DFT results

When Cu9 Gd1 In2 in P4/mbm is calculated with DFT (r2SCAN), the magnetic moment per atom is 0.6 μB per atom.